Simulation summary

| crystal | system | theory | remark | result |
|---|---|---|---|---|
| bare RuAl(110) | C atom (bonded to H and 2 C, and to Al and Ru of the surface; one of 2 alike) of intact adsorbed RuCp2, coverage 1.00 per nm² | RPBE ΔSCF on r2SCAN+rVV10 geometries | not checked against measurements; partly dissociated, with a bond stretched by over 18%; at best metastable, as a reacted form is lower | core-level C 1s binding-energy shift (relative to C bonded to H, 2 C and Ru in gaseous RuCp2, after adding the adsorbate-free surface's work function) -1.01 eV |
| fluorinated wurtzite ZnO(10$\bar{1}$0) (F coverage 11.9 nm⁻²) | C atom (bonded to 3 H and C; one of 2 alike) of intact adsorbed acetylacetone (enol), adsorbed at a surface density of 0.75 × 10¹⁴ per cm² | r2SCAN ΔSCF on r2SCAN+rVV10 geometries | not checked against measurements; the surface is metastable, as it has a lower form; at best metastable, as a reacted form is lower; a bond of the surface opens | core-level C 1s binding-energy shift (relative to C bonded to 3 H and C in gaseous Hacac, a mean over 2 such atoms) 0.45 eV; initial-state part of the C 1s shift (relative to C bonded to 3 H and C in gaseous Hacac, a mean over 2 such atoms) 1.51 eV; final-state (screening) part of the C 1s shift (relative to C bonded to 3 H and C in gaseous Hacac, a mean over 2 such atoms) -1.06 eV |
| GaAs(110) (clean surface) | C atom (in C2H5; bonded to 3 H and C) of reacted GaEt3 (split into C4H10Ga (on As) and C2H5 (on Ga)), adsorbed at a surface density of 0.74 × 10¹⁴ per cm² | PBEsol ΔSCF on r2SCAN+rVV10 geometries | not checked against measurements; other products may be lower | core-level C 1s binding-energy shift (relative to C bonded to 3 H and C in gaseous GaEt3) -1.06 eV |
| Ge(100)-(2×1) with one OH and one H coadsorbed on each dimer in a non-alternating arrangement along the row | C atom (in C2H6Al; bonded to 3 H and Al; one of 2 alike) of the adsorbed product of the step O-H* + AlMe3 → O-AlMe2* + CH4, adsorbed at a surface density of 0.78 × 10¹⁴ per cm² | HSE06 ΔSCF on r2SCAN+rVV10 geometries | not checked against measurements; the product may have lower forms | core-level C 1s binding-energy shift (relative to C bonded to 3 H and Al in gaseous AlMe3) -1.72 eV |